Simulation summary

compound, space group, method, result
monoclinic Zr2CoCuZn, "P21/m, No. 11", r²SCAN, Zr 4d contribution to N(E_F) in states per eV per Zr atom 0.99; Co 3d contribution to N(E_F) in states per eV per Co atom 0.58; Cu 3d contribution to N(E_F) in states per eV per Cu atom 0.12; Zn 3d contribution to N(E_F) in states per eV per Zn atom 0.016
MnVO4, Cm, r2SCAN+U, largest magnetic moment from the spin density integrated over an atomic sphere 3.37 Bohr magnetons; energy of the lowest competing magnetic order relative to the lowest altermagnetic order -49 meV per magnetic atom